Computed values

Crystal	Symmetry	Theory	Result
2H-MoSeS	P63mc	r2SCAN+rVV10	net magnetic moment 0.0 μB/atom
RuN2	Pnnm	DFT (r2SCAN)	formation energy 0.3 eV/atom
KNbN2	P41212, tetragonal	LAK	formation energy -1.1 eV/atom
TlInP2	R3m, rhombohedral	hybrid DFT (HSE06)	computed band gap 0.3 eV